According to r2SCAN, a (10-11) film of AuAg4 intermetallic (≈10-Å-thick layer, film plane {733} in the underlying cubic frame) has a DOS within ~0.2 eV of EF of 0.249 states/eV per atom.
According to BEEF-vdW, the (11-20) surface of CoPt2Ni2Si4 [P3m1] (7.8 Å film) has a DOS within ~0.2 eV of EF of 0.646 states/eV per atom.